compound & system & method & remark & net atomic charge of the reacting Si in the TS from Bader analysis [e] & net atomic charge of the reacting O in the TS from Bader analysis [e] & net atomic charge of the reacting P in the TS from Bader analysis [e] & net atomic charge of the reacting F in the TS from Bader analysis [e] \\
\hline
OH-functionalized amorphous SiO$_2$ at 4.1 OH/nm² & etch step (*O)2SiF2 + PF5(g) → (*O)SiF3 + *OPF4 (PF5 breaking the Si-O back bond; once the site has reacted with 1 HF), Si center, neighbors before reaction F (1.57 Å), F (1.58 Å), O (1.59 Å) and O (1.61 Å), scission of the 1.59 Å bond, 1.45 nm² cell & r2SCAN+rVV10 & one patch of a glass that a learned potential made; one site of one small amorphous model; the surface is metastable, as it has a lower form; charges from the smooth valence density & 3.28 & -1.58 & 3.85 & -0.82 \\